With r2SCAN+rVV10, we obtain for CsRb2ScI6 (#146) an occupied I 5p band center relative to the valence band maximum of -0.93 eV. With r²SCAN, we obtain for Ag3BiSb2S6 (P-1) an occupied Sb 5s band center relative to the valence band maximum of -8.62 eV, a Sb 5p PDOS per atom integrated over occupied states of 2.5, a S 3p PDOS per atom integrated over occupied states of 4.7 and an occupied S 3p band center relative to the valence band maximum of -3.02 eV. Calculations on KCuZrTeSe2 (#63) with r2SCAN+rVV10 yield an occupied Te 5s band center relative to the valence band maximum of -11.85 eV, a Te 5p PDOS per atom integrated over occupied states of 4.7, an occupied Te 5p band center relative to the valence band maximum of -3.34 eV, a Se 4p PDOS per atom integrated over occupied states of 4.8 and an occupied Se 4p band center relative to the valence band maximum of -3.61 eV. Calculations on K2ThCl8 (#12) with r2SCAN+rVV10 yield an occupied Cl 3p band center relative to the valence band maximum of -1.36 eV. Calculations on CuAsSe2 (#62) with r2SCAN+rVV10 yield an occupied Se 4p band center relative to the valence band maximum of -3.76 eV. With r2SCAN+rVV10, we obtain for Ca2YAgTe4 (#10) an occupied Te 5p band center relative to the valence band maximum of -2.34 eV. With r2SCAN+rVV10, we obtain for CaIn2Te4 (#66) an occupied Te 5p band center relative to the valence band maximum of -1.97 eV. With r2SCAN+rVV10, we obtain for RbPbIrBr6 (P-31c) an occupied Ir 5d band center relative to the valence band maximum of -2.21 eV, a Br 4p PDOS per atom integrated over occupied states of 5.4 and an occupied Br 4p band center relative to the valence band maximum of -2.61 eV. With r2SCAN+rVV10, we obtain for CsCaAlTe3 (#63) an occupied Te 5p band center relative to the valence band maximum of -1.72 eV. Calculations on Ag2HgSiSe4 (#121) with r2SCAN+rVV10 yield an occupied Se 4p band center relative to the valence band maximum of -3.05 eV. Calculations on TlAgBaCl6 (P312) with r2SCAN+rVV10 yield an occupied Ba 5p band center relative to the valence band maximum of -11.92 eV, a Cl 3p PDOS per atom integrated over occupied states of 5.6 and an occupied Cl 3p band center relative to the valence band maximum of -2.53 eV. With r2SCAN+U, we obtain for RbMn2PuI8 (#147) an occupied Pu 5f band center relative to the valence band maximum of -1.33 eV, an I 5p PDOS per atom integrated over occupied states of 5.4 and an occupied I 5p band center relative to the valence band maximum of -1.74 eV.